Computed values

| crystal | case | functional | remark | result |
|---|---|---|---|---|
| bare Ru(0001) | reaction AlMe2(OiPr) → AlMe(OiPr)* + Me* (AlMe2(OiPr) = isopropoxodimethylaluminium) at a full inhibitor layer of acetic acid (bound by AcOH → C2H3O2* + ½ H2; 7.6 per nm²), less one molecule per cell,, 1.57 nm² cell | r2SCAN+rVV10 | not checked against measurements | energy change of reaction from isolated reactants to adsorbed products -1.84 eV |
| decomposition of surface-bound COOH to surface-bound CO₂ and hydrogen adatom on Mo(321) | - | RPBE//rev-vdW-DF2 | not checked against measurements | ΔE_rxn (species adsorbed separately) -0.97 eV |